## Zn17Lu2 (R-3m, no. 166)
MS2 results
electronic density of states near the Fermi level (within about 0.4 eV): 0.240 states/eV per atom

## Ni4Pt4GeSi7 (Pm, no. 6), -1.2% biaxial strain parallel to (001)
GGA-PBEsol results
electronic density of states near the Fermi level (within about 0.4 eV): 0.306 states/eV per atom
E_strained − E_unstrained: 4.245 meV atom⁻¹
average in-plane stress (σxx + σyy)/2 (tensile > 0): -4.203 GPa

## Mo3VSe4Te4 (Cm), +0.5% uniaxial strain along [100]
r2SCAN+rVV10 results
electronic density of states near the Fermi level (within about 0.4 eV): 0.449 states/eV per atom
E_strained − E_unstrained: 0.034 meV atom⁻¹
applied uniaxial stress (σ > 0 for tension): 0.176 GPa

## Ge2Si9C (P3m1)
rev-vdW-DF2 results
electronic density of states near the Fermi level (within about 0.4 eV): 0.059 states/eV per atom

## WIr3O8 (R-3), +2.4% biaxial strain in the (0001) plane, other dimensions held
WC results
electronic density of states near the Fermi level (within about 0.4 eV): 0.321 states/eV per atom

## Ni4B3 (Pnma)
GGA-PBEsol results
electronic density of states near the Fermi level (within about 0.4 eV): 0.342 states/eV per atom

## V2Mo2S5Se3 (P3m1, no. 156), uniaxially strained by +1.6% along [1-100], zero transverse strain
PBE+D3(BJ) results
electronic density of states near the Fermi level (within about 0.4 eV): 0.269 states/eV per atom
electron spin polarization in an energy window around EF: -19.73 %
largest atomic spin magnetic moment: 0.792 μ_B
E_strained − E_unstrained: 2.533 meV atom⁻¹
applied uniaxial stress (σ > 0 for tension): 2.915 GPa

## Pd2Pt2GeSi (Cm, no. 8)
r²SCAN results
electronic density of states near the Fermi level (within about 0.4 eV): 0.316 states/eV per atom

## Ni4Pt4Ge3Si5 (Pm, no. 6)
GGA-PBEsol results
electronic density of states near the Fermi level (within about 0.4 eV): 0.286 states/eV per atom

## Co2NiAs2Cl2 (Cm, no. 8), strained +1.5% in shear between [010] and [001]
GGA-PBE results
electronic density of states near the Fermi level (within about 0.4 eV): 0.680 states/eV per atom
E_strained − E_unstrained: 0.351 meV atom⁻¹
shear component of the stress tensor: 0.426 GPa

## Mo2Zr2C3Si (P6_3mc, no. 186), uniaxial strain ∥ [0001]: -3%
GGA-PBEsol results
electronic density of states near the Fermi level (within about 0.4 eV): 0.355 states/eV per atom
E_strained − E_unstrained: 10.30 meV atom⁻¹
applied uniaxial stress (σ > 0 for tension): -8.428 GPa

## NbZrHf2O8 (Pmm2, no. 25)
GGA-PBE results
remark: doubtful
electronic density of states near the Fermi level (within about 0.4 eV): 0.258 states/eV per atom

## Ti6VC2N5 (R3m), +1.5% biaxial strain in the (0001) plane
GGA-PBEsol results
electronic density of states near the Fermi level (within about 0.4 eV): 0.402 states/eV per atom
E_strained − E_unstrained: 7.507 meV atom⁻¹
average in-plane stress (σxx + σyy)/2 (tensile > 0): 8.556 GPa

## Mn2AsCl (P4mm, no. 99), strained +4.5% in shear between [110] and [001]
rev-vdW-DF2 results
electronic density of states near the Fermi level (within about 0.4 eV): 0.371 states/eV per atom
largest atomic spin magnetic moment: 3.451 μ_B
E_strained − E_unstrained: 1.814 meV atom⁻¹
shear component of the stress tensor: 0.647 GPa

## Hf3Ta3Al6C10 (P-3m1)
r²SCAN results
electronic density of states near the Fermi level (within about 0.4 eV): 0.172 states/eV per atom

## NbHf3O8 (P-4m2, no. 115), +1.6% biaxial (110) strain at constant perpendicular cell length
GGA-PBE results
remark: doubtful: the average over energy may be far from the value at the Fermi level itself, and can even change the other way
electronic density of states near the Fermi level (within about 0.4 eV): 0.260 states/eV per atom